First-principles data

## tetragonal BaCaMnO4 [I4mm], +1.5% [001] uniaxial strain, lateral dimensions fixed
r2SCAN-L results
calculated bandgap energy: 0.76 eV

## triclinic C4H5N3O5 [P-1]
rVV10 results
calculated bandgap energy: 2.43 eV

## tetragonal CuZnHgBTe4 [I-4]
DFT-PBEsol results
calculated bandgap energy: 0.33 eV

## orthorhombic HfZrV6Ge4 [Amm2], cell parameters taken from HfZrTi6Ge4
DFT-HSE06 results
calculated bandgap energy: 0.00 eV

## Au2ClF3 [C2]
HSE06+D3(BJ) results
calculated bandgap energy: 0.27 eV

## monoclinic Cu4ZnCdSn2S8 [C2]
DFT-HSE06 results
calculated bandgap energy: 1.38 eV

## cubic Na9PTe3 [Pm-3m]
LDA (VWN) results
calculated bandgap energy: 0.65 eV

## tetragonal Ti8NiHg3 [P4/mmm]
HISS results
calculated bandgap energy: 0.00 eV

## trigonal SnZnSe2 [P3m1], at a pressure of 2 GPa
vdW-DF-cx results
calculated bandgap energy: 0.24 eV

## orthorhombic CuSn2Te3 [Immm], +3.6% [100] uniaxial strain
vdW-DF3-opt2 results
calculated bandgap energy: 0.00 eV

## tetragonal RbKH2I4 [I4]
DD-RSH-CAM results
calculated bandgap energy: 5.90 eV

## rhombohedral Hf2Mo2C3 [R-3m]
DFT-HSE06 results
calculated bandgap energy: 0.00 eV